Computed values

interstitial O in the subsurface of Si-terminated PtSi(011), axis convention b < a < c, θ(O) = 1.3 nm⁻², preferred site between 2.37 and 4.73 Å deep / BEEF-vdW on rescaled rev-vdW-DF2 geometries (remark: the same calculation in rev-vdW-DF2 missed its lab check on pure metals; reference state: metastable, as a structure with a displaced host atom lies lower) / relative energy vs. surface O 2.18 eV
interstitial O in the subsurface of Ni/Si-terminated NiSi(010), cell axes ordered b < a < c, 10.4 atoms/nm² of O (6 per cell), weakest-bound adatom at its most stable site no deeper than 2.15 Å, remaining adatoms on the surface / BEEF-vdW on rescaled rev-vdW-DF2 geometries (remark: the same calculation in rev-vdW-DF2 missed its lab check on pure metals; a whole plane shifted sideways, so it may depend on the slab's size; metastable, as a structure with another adatom moved lies lower) / relative energy vs. surface O 1.36 eV
subsurface interstitial O under the Si/Ti-terminated C54-TiSi2(131) surface, axes a < b < c, the most weakly bound atom of an adsorbed layer of 5.4 O atoms/nm² (4 per cell), with the others left on the surface, most stable site 2.15 to 4.3 Å deep / r2SCAN+rVV10 on rescaled rev-vdW-DF2 geometries (remark: the same calculation in rev-vdW-DF2 missed its lab check on pure metals) / relative energy vs. surface O 2.71 eV
interstitial O in the subsurface of Si/Ti-terminated Ti5Si3(0001), O coverage 4.2 atoms/nm² (2 per cell), most weakly bound atom at its most stable subsurface site within 2.15 Å of the surface, the rest staying adsorbed / RPBE on rescaled rev-vdW-DF2 geometries (remark: the same calculation in rev-vdW-DF2 missed its lab check on pure metals) / relative energy vs. surface O -1.05 eV
interstitial O in the subsurface of Al-terminated NiAl(100), O in its lowest-energy position at depths up to 2.15 Å, 1.5 atoms nm⁻² / r2SCAN+rVV10 on rescaled rev-vdW-DF2 geometries (remark: the same calculation in rev-vdW-DF2 missed its lab check on pure metals) / relative energy vs. surface O 2.98 eV
subsurface interstitial O under the ferromagnetic Co(0001) surface, the most weakly bound atom of an adsorbed layer of 4.2 O atoms/nm² (2 per cell), with the others left on the surface, most stable site up to 2.15 Å deep / r2SCAN+rVV10 on rescaled rev-vdW-DF2 geometries (remark: the same calculation in rev-vdW-DF2 missed its lab check on pure metals) / relative energy vs. surface O 2.60 eV
subsurface interstitial O under the Ru(10-11) surface, the most weakly bound atom of an adsorbed layer of 4.5 O atoms/nm² (3 per cell), with the others left on the surface, most stable site up to 2.15 Å deep / r2SCAN+rVV10 on rescaled rev-vdW-DF2 geometries (remark: the same calculation in rev-vdW-DF2 missed its lab check on pure metals) / relative energy vs. surface O 2.69 eV